Crystal; Symmetry; Case; Functional; Electron work function [eV]
MoPt(1 0 1); P4/mmm, tetragonal; 6.8 Å slab; BEEF-vdW; 5.30
Ir4Al; I4/m; (110) surface, 8.5 Å film; DFT-PBEsol; 5.26
Co2NiCu2(1 1 0); I4mm, tetragonal; 5.2 Å slab; DFT-r2SCAN; 4.60
CaNbB4(11-20); P6/mmm, hexagonal; 7.7 Å slab; DFT (LDA); 3.48